DFT results

| Crystal | Space group | System | Theory | F vacancy migration barrier along the lowest-energy path [eV] |
|---|---|---|---|---|
| Hg2NiF6 | P-3 | ion: F, by: vacancy, directions: 1 | r2SCAN+U+rVV10 (on a learned potential's structures, which DFT didn't relax again where its forces were small, with any size correction from that potential's own relaxations) | 0.27 |